Computed values

Q: What does DFT (r2SCAN) give for an O atom (bonded to 1 In, 2 Ga and 1 Zn at 1.93 to 2.28 Å) in a-InGaZnO4 obtained at a quenching rate of 3 K ps⁻¹ (quenched, defect-free, sample ID 3) (remark: such values missed their lab check; a learned potential made the glass)?
A: The C_Q(¹⁷O) is 3.45 MHz and the electric-field-gradient (EFG) asymmetry η is 0.57.